Simulation summary

Within DFT-PBEsol, orthorhombic iron(II) sulfate (FeSO₄) in No. 63 (with the lattice vectors of FeSeO₄) is found to have a largest spin moment on one atom of 2.639 μB. When unstrained FeSO4 (orthorhombic, Cmcm) is measured, the ordered moment is 4.1 μB (for Fe, 4.2 K).
Within rev-vdW-DF2, hexagonal ordered W₀.₇₅Mo₀.₂₅Se₂ in No. 187 is found to have a hole mass (harmonic mean over directions) of 0.952 m_e.